formula & symmetry & system & method & remark & result \\
\hline
amorphous indium gallium zinc oxide with an atomic ratio of In:Ga:Zn = 5:1:6 & - & O atom (bonded to 1 In, 1 Ga and 2 Zn at 1.83 to 2.24 Å), non-defective cell, melt-quench realization 1 & HSE06 on r2SCAN geometries & such values missed their lab check; a learned potential made the glass & C_Q (e²qQ/h) of ¹⁷O -2.10 MHz \\
gas-phase dissociative ionization e⁻ + i-C3F7I → CF3CFI + CF3⁺ + 2 e⁻ & - & parent molecule: heptafluoro-2-iodopropane & PBE0-D3(BJ)//ωB97X-D3(BJ) & - & thermodynamic energy threshold E$_{thr}$ at 0 K 12.55 eV \\
the gas-phase dissociative ionization e⁻ + TaHF → TaH⁺ + F + 2 e⁻ & - & - & r2SCAN-D4//ωB97X-D3(BJ) & not checked against measurements; a ground state's spin is unsure & thermodynamic energy threshold E$_{thr}$ at 0 K 13.73 eV \\
single iridium adatom on the clean (100) surface of silicon with a p(2×2) buckled-dimer reconstruction & - & surface reaction allowed & HSE06+D3(BJ)//r2SCAN+rVV10 & the same calculation in r2SCAN+rVV10 missed its lab check; an atom lies within the surface; it reacts with the surface, and a lower structure may well be missing; the program warned about an electronic state & energy required to remove the adatom from the surface to vacuum as a free atom 6.02 eV \\
amorphous SiO$_2$ with 4.1×10¹⁴ OH/cm² & - & reaction [C2H3O2]* + Hf(NEtMe)4 → NEtMe* + [C2H3O2]Hf(NEtMe)3 (Hf(NEtMe)4 = tetrakis(ethylmethylamido)hafnium) at a full inhibitor layer of acetic acid (bound by AcOH + OH* → C2H3O2* + H2O; 3.4 per nm²), surface cell area 1.45 nm², p = 10 Pa & transition-state theory on optB88-vdW//r2SCAN+rVV10 & not checked against measurements; an unconfirmed saddle; one patch of a glass that a learned potential made; the slab has a lower form; with estimated vibrations & log10 of the net turnover frequency in s⁻¹ at 150 °C, neglecting competing reactions -2.2; log10 of the net turnover frequency in s⁻¹ at 250 °C, neglecting competing reactions -3.3; log10 of the net turnover frequency in s⁻¹ at 350 °C, neglecting competing reactions -4.0 \\
gaseous Ga(NHMe)3 & - & name: tris(methylamido)gallium & PBE0-D3(BJ)//ωB97X-D3(BJ) & not checked against measurements; the ion is at best metastable & adiabatic electron affinity -0.14 eV; vertical detachment energy of the anion 0.65 eV \\
indium gallium oxide (amorphous, 1 In per 1 Ga) & - & nearest metal to an H on metal at an O vacancy holding two H (charge 0) & HSE06 ΔSCF on r2SCAN geometries & not checked against measurements; a learned potential made the glass; some sites include a lasting rearrangement of the glass & Ga 2p core-level shift (CLS) averaged over 6 Ga sites and referenced to the mean Ga binding energy in the defect-free film -0.11 eV; min. ΔBE(Ga 2p) (6 Ga sites, vs. mean Ga BE of the defect-free film) -0.45 eV; highest Ga 2p core-level shift among 6 Ga sites, relative to the mean Ga 2p binding energy of the defect-free film 0.14 eV; Ga 2p binding energy shift scatter (1σ, 6 sites where the selected atom is Ga) 0.23 eV \\
cadmium(II) sulfide (CdS) & F-43m & intrinsic stacking fault (ISF) on (111), periodic images 47 Å apart & HSE06 on r2SCAN geometries & - & theoretical energy gap E$_g$ of the pristine crystal (no fault) 2.108 eV \\
wurtzite-type Al$_{0.75}$Sc$_{0.25}$N with gadolinium substituted on 8.33% of the cation sites & - & zero external stress, random alloy modelled by one Al$_{32}$Sc$_{12}$Gd$_4$N$_{48}$ SQS & GGA-PBEsol & not checked against measurements & lattice parameter a 3.291 Å; unit-cell parameter c 5.033 Å \\
O in place of one N atom 0.8 Å below the N-terminated ε-TaN(10-11) surface & - & - & BEEF-vdW on rescaled rev-vdW-DF2 geometries & the same calculation in rev-vdW-DF2 missed its lab check on pure metals & substitution energy (O taken from gaseous H2O minus H2, N returned to gaseous NH3 minus 3/2 H2) -0.29 eV; segregation energy ΔE$_{seg}$ referenced to a like site 4.8 Å beneath the surface (negative values favour this site) -0.82 eV \\
the gas-phase protolysis RhCl3 + N2H4 → Rh(NH2NH)Cl2 + HCl & - & - & ωB97X-D3(BJ) & a ground state's spin is unsure & molar reaction entropy Δ$_r$S at T = 298 K and p = 1 bar -26.3 J/(mol K); ΣZPE(products) − ΣZPE(reactants) -6.3 kJ mol⁻¹ \\
removal of one fluorine atom from an isolated CdF$_2$ molecule to leave CdF & - & - & ωB97M-V//ωB97X-D3(BJ) & not checked against measurements & dissociation energy at 0 K 4.49 eV \\